{"formula": "amorphous HfO2 surface bearing 6.7 OH groups per nm²", "case": "reaction [C2H5O]* + Hf(MeCp)2Me(OMe) → Me* + [C2H5O]Hf(MeCp)2(OMe) (Hf(MeCp)2Me(OMe) = methoxo(methyl)bis(methylcyclopentadienyl)hafnium) at a full inhibitor layer of ethanol (bound by EtOH + OH* → C2H5O* + H2O; 5.9 per nm²), less one molecule per cell,, at a gas pressure of 10 Pa, in a 1.19 nm² simulation cell", "xc": "transition-state theory on rev-vdW-DF2//r2SCAN+rVV10", "remark": "not checked against measurements; from a constrained structure, not a true saddle; one patch of a glass that a learned potential made; with estimated vibrations", "log10(net TOF / s⁻¹) at 150 °C, without competing reactions": -31.2, "log10(net TOF / s⁻¹) at 250 °C, without competing reactions": -26.1, "log10(net TOF / s⁻¹) at 350 °C, without competing reactions": -22.5}